Calculated properties

Task: estimate the GGA-PBE result for UB12 (space group Fm-3m).
Answer: enthalpy of formation -0.27 eV atom⁻¹
Measurements on it find a formation enthalpy of -433.2 kJ/mol (298 K).

Q: What does r²SCAN+U give for monoclinic CoRuBr6 (space group C2, monoclinic) (remark: the magnetic order is undecided)?
A: The largest atomic magnetic moment is 2.64 μ_B and the magnetization is 0.05 T.

Task: estimate the r²SCAN result for trigonal ReMnSi (space group P-3m1, trigonal).
Answer: average volume per atom 13.0 Å³/atom

Task: estimate the GGA-PBE result for Sc3B2H4 (space group R-3m).
Answer: total magnetic moment per atom 0.00 μ_B/atom

Task: estimate the r²SCAN result for Cs2Hg3Te2O10 (space group C2/m).
Answer: density 6.36 g/cm3, formation energy with respect to competing phases 57 meV atom⁻¹ and E_coh 3.09 eV atom⁻¹

Task: estimate the GGA-PBE result for Rb2Mn3Cl12 (space group Fmmm).
Answer: density 2.65 g/cm3, formation energy with respect to competing phases 94 meV atom⁻¹, E_coh 2.96 eV atom⁻¹ and DOS at the Fermi level 0.11 per eV per atom

Q: What does HSE06 give for orthorhombic YTaN3 (space group Pbam, orthorhombic)?
A: The computed minimum direct band gap is 1.80 eV.

Q: What does r²SCAN give for CuMnSeI (space group Cc)?
A: The enthalpy of formation is -0.52 eV atom⁻¹.

Q: What does DD-r²SCANH with spin-orbit coupling give for monoclinic lithium tetrafluoroaurate (space group C2/m, monoclinic)?
A: The computed energy band gap is 6.80 eV.

Task: estimate the GGA-PBE result for rhombohedral Be2NH (space group R-3m, rhombohedral).
Answer: density 1.94 g/cm3, formation energy with respect to competing phases 45 meV atom⁻¹ and E_coh 4.39 eV atom⁻¹

Q: What does r²SCAN+rVV10 give for rhombohedral copper(III) fluoride (space group R-3c, rhombohedral)?
A: The average volume per atom is 10.7 Å³/atom.

Task: estimate the r²SCAN+U, with Eu²⁺ and U = 5 eV result for tetragonal EuYBrF4 (space group I4/mmm, tetragonal).
Answer: r2SCAN+U energy of the lowest unoccupied 4f state 12.7 eV and r2SCAN+U energy of the highest occupied 4f state 2.1 eV